With r2SCAN on r2SCAN+rVV10 geometries, we obtain for a freestanding (001)-oriented brookite (Pbca) TiO2 film 6 cation layers thick (1 oxygen per 50 Å² of each face exchanged for 2 fluorine apiece, indices for lattice parameters 9.2, 5.4 and 5.1 Å) (remark: not checked against measurements; these methods wrongly put other TiO2 phases below rutile) an energy relative to the bulk rutile (P42/mnm) phase and free HF and H2O at 0 K of 99.7 meV per cation and a parent-crystal energy referenced to the bulk P42/mnm rutile phase of -28.7 meV per cation.